DFT results

formula & space group & method & D$_{calc}$ [g/cm³] & signed distance to the hull of all other phases (positive above) [meV per atom] & E$_{coh}$ [eV per atom] \\
\hline
triclinic Cs$_3$CuTi$_2$O$_6$ & P1 & r2SCAN & 3.87 & 57 & 5.10 \\